DFT results

LAK on r2SCAN geometries run on amorphous Ga-Zn mixed oxide with a molar Ga-to-Zn ratio of 5:1, Ga atom (bonded to 5 O; 3.52 Å from the defect) at an O vacancy holding one H (charge -1; as H on metal; the missing O was bonded to 2 Ga and 1 Zn; nearest metals Ga at 1.4 Å, Ga at 1.8 Å, Zn at 2.8 Å, Ga at 3.2 Å and Ga at 3.3 Å) (remark: such values missed their lab check; a learned potential made the glass; metals trap two of the electrons) finished: C_Q(⁷¹Ga) = -14.0 MHz